{"formula": "amorphous SiO2 with 4.1 OH per 100 Å² of surface", "case": "dimethylbis(methylcyclopentadienyl)hafnium adsorbed on a full inhibitor layer of (dimethylamino)trimethylsilane (bound by SiMe3(NMe2) + H* → SiC3H9* + C2H7N; 2.8 per nm²), less one molecule per cell,, surface cell area 1.45 nm²", "xc": "optB88-vdW//r2SCAN+rVV10", "remark": "not checked against measurements; one patch of a glass that a learned potential made; the slab has a lower form", "energy of molecular adsorption, with negative values meaning bound [eV]": -1.13}
{"formula": "amorphous Si3N4 film surface with NH2 and NH site densities of 4.3 and 4.3 nm⁻², respectively", "case": "bis(ethylcyclopentadienyl)ruthenium adsorbed on a full inhibitor layer of trichloro(propyl)silane (bound by Si(nPr)Cl3 + H* → SiC3H7Cl2* + HCl; 2.6 per nm²), surface cell area 1.16 nm²", "xc": "optB88-vdW//r2SCAN+rVV10", "remark": "not checked against measurements; one patch of a glass that a learned potential made; the slab has a lower form", "energy of molecular adsorption, with negative values meaning bound [eV]": -1.18}
{"formula": "clean W(110) surface", "case": "HfCl4 adsorbed on a full inhibitor layer of 2,2,6,6-tetramethyl-3,5-heptanedione (enol) (bound by Hthd → C11H19O2* + ½ H2; 1.3 per nm²), surface cell area 1.48 nm²", "xc": "rev-vdW-DF2//r2SCAN+rVV10", "remark": "not checked against measurements; it binds more strongly between the inhibitors", "energy of molecular adsorption, with negative values meaning bound [eV]": -0.46}
{"formula": "amorphous Al2O3 with 7.2 OH per nm²", "case": "MoO2Cl2 adsorbed on a full inhibitor layer of butylamine (bound by BuNH2 + OH* → C4H10N* + H2O; 3.6 per nm²), 1.11 nm² cell", "xc": "HSE06-D3(BJ)//r2SCAN+rVV10", "remark": "not checked against measurements; one patch of a glass that a learned potential made; the slab has a lower form", "energy of molecular adsorption, with negative values meaning bound [eV]": -1.12}
{"formula": "bare Ru(0001)", "case": "pentakis(dimethylamido)tantalum adsorbed on a full inhibitor layer of bis(dimethylamino)dimethylsilane (bound by SiMe2(NMe2)2 → SiC6H17N2* + ½ H2; 1.9 per nm²), 1.57 nm² cell", "xc": "optB88-vdW//r2SCAN+rVV10", "remark": "not checked against measurements", "energy of molecular adsorption, with negative values meaning bound [eV]": -0.92}